First-principles data

r2SCAN with HSE06 band edges predicts that Zn on CdTe(110) (remark: this method failed a lab check: a barrier's change between two contacts on one III–V crystal; this method failed a lab check: a barrier's change between two nitrides or other such compounds on Si or Ge) has an n-type barrier height of 0.357 eV and a p-type barrier height of 0.886 eV.
r2SCAN+rVV10 with HSE06 band edges gives AlF3(01-12) covered by Pt2Si(101) (remark: this method failed a lab check: a barrier's change between two metals on one substrate) an n-type barrier height of 2.34 eV and a p-type barrier height of 8.41 eV.